{"formula": "monoclinic Y3ONS2", "sg": "#12", "case": "sulfur antisite on the oxygen site (SO)", "xc": "r2SCAN with HSE06 band edges", "spectral width of the emission at T = 300 K (e⁻ capture, initial q = +1) [eV]": 0.40}
{"formula": "BiSc(BO3)2", "sg": "R-3", "case": "Sn on Bi's site", "xc": "r2SCAN with HSE06 band edges", "spectral width of the emission at T = 300 K (e⁻ capture, initial q = 0) [eV]": 0.75}
{"formula": "orthorhombic SrThBr6", "sg": "#51", "case": "yttrium dopant on a thorium site (YTh)", "xc": "r2SCAN+rVV10 with HSE06 band edges", "remark": "further charges may be stable", "spectral width of the emission at T = 300 K (e⁻ capture, initial q = 0) [eV]": 0.56}
{"formula": "monoclinic tantalum oxide nitride", "sg": "#12", "case": "carbon dopant on a nitrogen site (CN), 4i site at (0.26, 0, 0.15)", "xc": "r2SCAN with HSE06 band edges", "remark": "further charges may be stable", "spectral width of the emission at T = 300 K (e⁻ capture, initial q = 0) [eV]": 0.51}
{"formula": "gamma-Sr2GeSe4", "case": "antimony dopant on a germanium site (SbGe)", "xc": "r2SCAN+rVV10 with HSE06 band edges", "full width at half maximum of the emission band at 300 K for hole capture at charge 0 [eV]": 0.39}
{"formula": "rhombohedral La2MgNiO6", "sg": "#148", "case": "aluminum dopant on a magnesium site (AlMg)", "xc": "r2SCAN with HSE06 band edges", "remark": "further charges may be stable", "full width at half maximum of the emission band at 300 K for hole capture at charge 0 [eV]": 0.48}
{"formula": "tetragonal Sm2Ti2O5S2", "sg": "#139", "case": "nitrogen dopant on a sulfur site (NS)", "xc": "r2SCAN with HSE06 band edges", "remark": "further charges may be stable", "spectral width of the emission at T = 300 K (e⁻ capture, initial q = 0) [eV]": 0.57}
{"formula": "Ti3O3N2", "sg": "Cm", "case": "Al on Ti's site, site 2a at 0 0 0", "xc": "r2SCAN with HSE06 band edges", "remark": "further charges may be stable", "spectral width of the emission at T = 300 K (e⁻ capture, initial q = 0) [eV]": 0.57}
{"formula": "rhombohedral Y6MoO12", "sg": "#148", "case": "interstitial hydrogen (H_{i})", "xc": "DD-RSH-CAM", "remark": "further charges may be stable", "full width at half maximum of the emission band at 300 K for hole capture at charge 0 [eV]": 0.74}
{"formula": "kyawthuite (bismuth antimonate)", "case": "lead dopant on a bismuth site (PbBi)", "xc": "r2SCAN with HSE06 band edges", "spectral width of the emission at T = 300 K (e⁻ capture, initial q = 0) [eV]": 0.50}
{"formula": "monoclinic Sr6Y2Al4O15", "sg": "#5", "case": "nitrogen dopant on an oxygen site (NO), position 2a, x/a = 0, y/b = 0.5, z/c = 0", "xc": "r2SCAN with HSE06 band edges", "spectral width of the emission at T = 300 K (e⁻ capture, initial q = 0) [eV]": 0.73}
{"formula": "orthorhombic Cd4Te3S", "sg": "#31", "case": "tellurium vacancy (VTe), position 2a, x/a = 0, y/b = 0.16, z/c = 0.62", "xc": "r2SCAN+rVV10 with HSE06 band edges", "remark": "further charges may be stable", "spectral width of the emission at T = 300 K (e⁻ capture, initial q = +1) [eV]": 0.45}
{"formula": "orthorhombic Sr3CaO4", "sg": "#65", "case": "lithium dopant on a calcium site (LiCa)", "xc": "r2SCAN with HSE06 band edges", "spectral width of the emission at T = 300 K (e⁻ capture, initial q = 0) [eV]": 0.52}
{"formula": "orthorhombic Ca2ZrO4", "sg": "#55", "case": "calcium antisite on the zirconium site (CaZr)", "xc": "r2SCAN with HSE06 band edges", "remark": "further charges may be stable", "spectral width of the emission at T = 300 K (e⁻ capture, initial q = -1) [eV]": 0.59}
{"formula": "tetragonal Ba3ZnON2", "sg": "#123", "case": "manganese dopant on a zinc site (MnZn)", "xc": "r2SCAN with HSE06 band edges", "remark": "further charges may be stable", "full width at half maximum of the emission band at 300 K for hole capture at charge 0 [eV]": 0.33}
{"formula": "monoclinic La2ZnPtO6", "sg": "#14", "case": "platinum antisite on the lanthanum site (PtLa)", "xc": "r2SCAN with HSE06 band edges", "remark": "further charges may be stable", "spectral width of the emission at T = 300 K (e⁻ capture, initial q = +1) [eV]": 0.62}